compound & symmetry & functional & result \\
\hline
Au$_4$AgCu & C2/m & r²SCAN & unscreened plasma energy of free electrons 7.97 eV; least unscreened plasma energy over polarisations 7.59 eV; plasmonic quality −ε1/ε2 at 633 nm 2.5; sunlight absorbed by an opaque piece 21 %; daylight through a 10 nm film 51 %; width of hyperbolic range 0.00 eV \\
AlZn$_3$Hf$_4$ & Pmm2 & r²SCAN & unscreened plasma energy of free electrons 4.32 eV; least unscreened plasma energy over polarisations 2.73 eV; lowest plasmon 16.49 eV; sunlight absorbed by an opaque piece 46 %; daylight through a 10 nm film 37 %; width of hyperbolic range 0.00 eV \\
Hf3RhPd2Al3 & P-62m & r²SCAN & unscreened plasma energy of free electrons 3.23 eV; least unscreened plasma energy over polarisations 1.73 eV; lowest plasmon 16.79 eV; sunlight absorbed by an opaque piece 46 %; daylight through a 10 nm film 18 %; width of hyperbolic range 0.21 eV \\
Bi$_2$Pt$_2$Sr & P2$_1$/m & r2SCAN+rVV10 & unscreened plasma energy of free electrons 3.53 eV; least unscreened plasma energy over polarisations 2.57 eV; lowest plasmon 11.43 eV; plasmonic quality −ε1/ε2 at 633 nm 0.16; sunlight absorbed by an opaque piece 44 %; daylight through a 10 nm film 36 % \\
Zr$_8$C$_3$ON$_4$ & R$\bar{3}$m & r²SCAN & unscreened plasma energy of free electrons 5.32 eV; least unscreened plasma energy over polarisations 5.06 eV; lowest plasmon 2.58 eV; width of clear window above plasmon 0.00 eV; plasmonic quality −ε1/ε2 at 633 nm 1.7; sunlight absorbed by an opaque piece 33 % \\
La5AlTe4 & I4/m & r2SCAN+rVV10 & unscreened plasma energy of free electrons 2.89 eV; least unscreened plasma energy over polarisations 2.72 eV; lowest plasmon 10.58 eV; sunlight absorbed by an opaque piece 61 %; daylight through a 10 nm film 55 %; width of hyperbolic range 0.00 eV \\
BiSn$_2$Pt$_3$ & Cmcm & r²SCAN & unscreened plasma energy of free electrons 4.76 eV; least unscreened plasma energy over polarisations 4.30 eV; lowest plasmon 14.48 eV; plasmonic quality −ε1/ε2 at 633 nm 0.67; sunlight absorbed by an opaque piece 31 %; daylight through a 10 nm film 26 % \\
Mg2Pd2Zn15 & R-3m & r²SCAN & unscreened plasma energy of free electrons 4.64 eV; lowest plasmon 12.13 eV; plasmonic quality −ε1/ε2 at 633 nm 0.82; sunlight absorbed by an opaque piece 24 %; daylight through a 10 nm film 15 %; width of hyperbolic range 0.00 eV \\